Computed values

HSE06 on r²SCAN geometries gives gallium(III) oxide [C2/m] (β-Ga2O3 structure, b < c < a, β = 104°, uniaxial strain perpendicular to (001), in-plane lattice parameters fixed) (remark: past the first instability in r2SCAN; on a coarse k-mesh that may miss the band edges) a band gap (at r2SCAN's highest stress) of 2.99 eV.

rev-vdW-DF2 predicts that adsorbed Al(CH3)F2 on W(110) (remark: this method missed its lab check on binding energies; some starts fell apart, so it may be short-lived) has a harmonic free energy of adsorption at 10 Pa (200 °C) of -0.53 eV, a harmonic free energy of adsorption at 10 Pa (300 °C) of -0.27 eV and a harmonic free energy of adsorption at 10 Pa (400 °C) of -0.01 eV.

r²SCAN+rVV10 predicts that the band of the rock of CH3 bonded to Si (the highest in wavenumber of 3 such; 2 modes per cell) at the reacting site after the step O-H* + SiMe3Cl → O-SiMe2Cl* + CH4 on a-SiO2 (4.1 OH/nm²) (1.5 nm² supercell) (remark: such values missed their lab check in r2SCAN+rVV10; one small patch, and a learned potential made the glass; the product may have lower forms) has a harmonic wavenumber of the band's lowest mode of 837 cm-1, a harmonic wavenumber of the band's highest mode of 870 cm-1, a harmonic wavenumber (as seen by a field normal to the surface) of 848 cm-1 and a harmonic wavenumber (as seen by a field parallel to the surface) of 842 cm-1.

transition-state theory on HSE06-D3(BJ)//r²SCAN+rVV10 predicts that the reaction [C5H7O2]* + Ru(tmm)(CO)3 → [C5H7O2]Ru(tmm)(CO)2* + CO (Ru(tmm)(CO)3 = tricarbonyl(trimethylenemethane)ruthenium) at a full inhibitor layer of acetylacetone (enol) (bound by Hacac + OH* → C5H7O2* + H2O; 2.0 per nm²) on amorphous TiO2 surface with an OH density of 4.1 nm⁻² (supercell area 1.46 nm², p_gas = 10 Pa) (remark: not checked against measurements; one patch of a glass that a learned potential made; with estimated vibrations) has a Arrhenius activation energy of the reaction from the adsorbed state (250 °C) of 1.82 eV, a log10 of the rate constant of the reaction from the adsorbed state in s⁻¹ (250 °C) of -4.8, a log10 of the reverse rate constant in s⁻¹ (250 °C) of 9.7, a Arrhenius activation energy of desorption of the gaseous product (250 °C) of 0.18 eV, a log10 of the rate constant of desorption of the gaseous product in s⁻¹ (250 °C) of 10.9 and a log10 of the reaction probability per collision (250 °C) of -14.5.

HSE06-D3//r²SCAN+rVV10 predicts that H2O adsorbed on the β-Si3N4(0001) surface bearing 6.0 Cl and 6.0 NH groups per nm² (0.67 intact molecules per nm²) (remark: not checked against measurements; at best metastable, as a reacted form is lower in r2SCAN+rVV10) has an adsorption energy (negative if bound) of -0.15 eV.

LAK on r²SCAN geometries predicts that a Zn atom (bonded to 5 O; to 4 O without the defect; 2.40 Å from the defect) at interstitial H (charge -1; as a hydroxyl; nearest metals Zn at 2.4 Å, Zn at 2.4 Å, Ga at 2.5 Å, Zn at 2.6 Å and Ga at 2.8 Å) in amorphous In-Ga-Zn oxide (In:Ga:Zn = 4:2:3) (remark: such values missed their lab check; a learned potential made the glass; it may ionize in a larger cell; metals trap two of the electrons, and in HSE06 such forms are almost never as stable as charge +1) has a quadrupole coupling C_Q of ⁶⁷Zn of 20.5 MHz.

HSE06 ΔSCF on r²SCAN+rVV10 geometries predicts that an O atom (bonded to H and C, and to Hf of the surface) of intact adsorbed iPrOH on amorphous HfO2 with 6.7 OH per nm² (coverage 0.84 per nm²) (remark: its lab check passed, but had no case like this; one small patch, and a learned potential made the glass) has a core-level O 1s binding energy (from the vacuum level of the adsorbate-free surface, calibrated to one measured line) of 537.84 eV and a core-level O 1s binding-energy shift (relative to the substrate's own line) of 3.49 eV.

r2SCAN predicts that polar o-HfO2 with 6.25% of the cations replaced by La and 1.56% of the O sites left vacant as compensation ((001) film, in-plane biaxial strain -3%, a single quasi-random Hf30La2O63 configuration) (remark: not checked against measurements) has a mean static permittivity (at fixed strain) of 21.0, a static permittivity normal to the film (at fixed strain) of 23.5, a mean optical permittivity of 4.72, a static permittivity along the long axis a (at fixed strain) of 18.5, a static permittivity along b (at fixed strain) of 20.9 and a static permittivity along the polar axis c (at fixed strain) of 23.5.

r²SCAN+rVV10 gives one H2O molecule on free-standing graphene with a six-atom hole (one ring) whose 6 rim atoms are replaced by N (dissociated and chemisorbed) (remark: one such state, which may not be the lowest) a largest displacement of an atom of the sheet of 0.07 Å.

PBE0-D3(BJ)//ωB97X-D3(BJ) predicts that InHFCl → InFCl + H (gas phase) (remark: not checked against measurements) has a bond dissociation energy at 0 K of 2.74 eV.

r²SCAN+rVV10 gives the reaction Al-O + HF → Al-F + H-O of one molecule with one Al-O bond in glassy Al2SiO5 (at one 1.8 Å bond picked as typical, with the attacked Al bonded to 4 O, and the leaving O to 1 Si and 2 Al at angles of 92° and 138° to the bond, with the molecule beside it, before it reacts) (remark: a learned potential made the glass; other bonds change too) a distance from the attacked Al to the leaving O of 1.83 Å, a distance from the attacked Al to the molecule's F of 2.33 Å, a distance from the molecule's F to the transferred H of 1.03 Å and a distance from the leaving O to the transferred H of 2.43 Å.

ωB97M-V//ωB97X-D3(BJ) gives the gas-phase dissociative electron attachment e⁻ + HNEt2 → NHEt + C2H5⁻ (parent molecule: diethylamine) (remark: not checked against measurements) a thermochemical threshold energy at 0 K of 3.68 eV.